Relaxed structures from a DFT study of Hg on Cd's site at the I2 stacking fault on (0001) in CdSe (P63mc)

They can include metastable forms, forms that only their symmetry keeps from distorting, and reference structures, such as a clean host or a free molecule. Many lattices were held, and may come from another functional. Learned potentials proposed many of the starting structures, and made any amorphous part.

A periodic cell with the fault and a point defect at one site (95 Cd, 1 Hg and 96 Se atoms), relaxed in r2SCAN:
192
Lattice="13.0401 -7.5287 0 0 15.0574 0 -2.1733 -1.2548 28.355" pbc="T T T"
Hg 13.031 -7.526 0.02
Cd 6.514 -3.762 0
Cd 10.863 -3.757 0.004
Cd 4.343 0.001 0.003
Cd 8.688 0.003 -0.003
Cd 13.035 0.002 -0.001
Cd 2.169 3.767 0.002
Cd 6.516 3.767 -0.001
Cd 10.861 3.766 0.003
Cd 4.341 7.531 -0.003
Cd 8.684 7.529 0.004
Cd 2.172 11.296 0.002
Se 6.516 -3.762 2.665
Se 10.863 -3.762 2.668
Se -0.004 0.002 2.697
Se 4.344 0.001 2.667
Se 8.69 0.002 2.663
Se 2.171 3.766 2.666
Se 6.519 3.766 2.664
Se 10.863 3.765 2.667
Se -0.003 7.529 2.664
Se 4.343 7.53 2.663
Se 8.689 7.53 2.667
Se 2.171 11.294 2.666
Cd 4.344 -2.508 3.549
Cd 8.689 -2.507 3.546
Cd 6.518 1.257 3.545
Cd 10.864 1.255 3.544
Cd -0.003 5.02 3.548
Cd 4.346 5.021 3.544
Cd 8.691 5.02 3.549
Cd 2.17 8.784 3.545
Cd 6.515 8.786 3.546
Cd 10.855 -6.268 3.556
Cd 2.178 1.261 3.554
Cd -0.003 12.54 3.554
Se 10.863 -6.272 6.219
Se 4.346 -2.509 6.212
Se 8.691 -2.508 6.211
Se 2.174 1.257 6.218
Se 6.519 1.256 6.209
Se 10.866 1.255 6.209
Se -0.001 5.02 6.212
Se 4.346 5.02 6.209
Se 8.692 5.02 6.213
Se 2.172 8.784 6.21
Se 6.518 8.785 6.21
Se -0.001 12.547 6.217
Cd 6.519 -3.764 7.093
Cd 10.865 -3.76 7.095
Cd -0.001 0.001 7.094
Cd 4.348 0 7.095
Cd 8.692 0.002 7.091
Cd 2.173 3.768 7.094
Cd 6.518 3.765 7.092
Cd 10.864 3.763 7.094
Cd -0.001 7.53 7.092
Cd 4.345 7.529 7.09
Cd 8.689 7.529 7.095
Cd 2.174 11.292 7.095
Se 6.522 -3.765 9.756
Se 10.869 -3.763 9.758
Se 0.002 0 9.757
Se 4.35 0 9.758
Se 8.696 0 9.755
Se 2.176 3.766 9.757
Se 6.522 3.764 9.755
Se 10.869 3.764 9.757
Se 0.002 7.529 9.756
Se 4.349 7.529 9.754
Se 8.695 7.529 9.758
Se 2.177 11.292 9.758
Cd 10.869 -6.273 10.633
Cd 4.35 -2.51 10.635
Cd 8.695 -2.509 10.634
Cd 2.176 1.255 10.632
Cd 6.524 1.255 10.634
Cd 10.869 1.255 10.633
Cd 0.003 5.02 10.634
Cd 4.35 5.02 10.633
Cd 8.695 5.018 10.633
Cd 2.176 8.782 10.633
Cd 6.521 8.783 10.634
Cd 0.003 12.547 10.633
Se 10.871 -6.274 13.295
Se 4.352 -2.51 13.297
Se 8.697 -2.51 13.296
Se 2.178 1.254 13.294
Se 6.525 1.254 13.296
Se 10.872 1.254 13.295
Se 0.005 5.019 13.296
Se 4.352 5.019 13.295
Se 8.697 5.018 13.295
Se 2.178 8.782 13.296
Se 6.524 8.783 13.296
Se 0.005 12.547 13.295
Cd 8.698 -5.019 14.174
Cd 2.178 -1.255 14.175
Cd 6.525 -1.255 14.176
Cd 10.871 -1.255 14.175
Cd 0.005 2.509 14.174
Cd 4.351 2.509 14.174
Cd 8.699 2.509 14.175
Cd 2.179 6.273 14.175
Cd 6.525 6.274 14.175
Cd 10.871 6.273 14.172
Cd 0.005 10.037 14.175
Cd 4.351 10.037 14.176
Se 8.696 -5.02 16.837
Se 2.177 -1.256 16.837
Se 6.523 -1.255 16.838
Se 10.87 -1.255 16.837
Se 0.003 2.509 16.836
Se 4.35 2.509 16.836
Se 8.697 2.508 16.837
Se 2.177 6.273 16.837
Se 6.523 6.273 16.837
Se 10.87 6.273 16.835
Se 0.003 10.037 16.837
Se 4.35 10.037 16.837
Cd 6.523 -3.765 17.721
Cd 10.87 -3.765 17.719
Cd 0.003 -0.001 17.717
Cd 4.35 -0.001 17.72
Cd 8.697 -0.002 17.721
Cd 2.177 3.763 17.72
Cd 6.523 3.763 17.719
Cd 10.87 3.764 17.718
Cd 0.004 7.527 17.72
Cd 4.349 7.528 17.721
Cd 8.696 7.528 17.718
Cd 2.177 11.291 17.719
Se 6.521 -3.764 20.384
Se 10.868 -3.764 20.383
Se 0.001 0 20.381
Se 4.348 0 20.383
Se 8.695 -0.001 20.384
Se 2.175 3.765 20.383
Se 6.521 3.764 20.382
Se 10.868 3.763 20.382
Se 0.001 7.528 20.384
Se 4.347 7.529 20.384
Se 8.694 7.529 20.382
Se 2.175 11.293 20.383
Cd 8.695 -5.019 21.264
Cd 2.175 -1.255 21.262
Cd 6.521 -1.255 21.266
Cd 10.868 -1.255 21.266
Cd 0.001 2.51 21.262
Cd 4.348 2.509 21.264
Cd 8.694 2.509 21.262
Cd 2.174 6.274 21.266
Cd 6.521 6.274 21.263
Cd 10.867 6.274 21.258
Cd 0.001 10.038 21.263
Cd 4.348 10.039 21.265
Se 8.691 -5.018 23.927
Se 2.171 -1.254 23.926
Se 6.517 -1.254 23.93
Se 10.865 -1.254 23.929
Se -0.003 2.512 23.926
Se 4.345 2.511 23.928
Se 8.689 2.51 23.926
Se 2.171 6.275 23.93
Se 6.517 6.274 23.927
Se 10.865 6.275 23.923
Se -0.002 10.039 23.927
Se 4.345 10.039 23.929
Cd 6.518 -3.764 24.81
Cd 10.864 -3.764 24.809
Cd -0.004 0.001 24.804
Cd 4.343 0.001 24.809
Cd 8.69 0.001 24.809
Cd 2.17 3.764 24.809
Cd 6.518 3.766 24.81
Cd 10.863 3.767 24.802
Cd -0.003 7.531 24.81
Cd 4.344 7.529 24.809
Cd 8.693 7.527 24.804
Cd 2.17 11.295 24.808
Se 6.515 -3.762 27.474
Se 10.863 -3.763 27.474
Se 0.008 0.009 27.468
Se 4.342 0.003 27.473
Se 8.689 0.002 27.473
Se 2.17 3.766 27.473
Se 6.516 3.767 27.474
Se 10.863 3.751 27.467
Se -0.005 7.531 27.474
Se 4.341 7.532 27.473
Se 8.672 7.541 27.468
Se 2.169 11.296 27.473
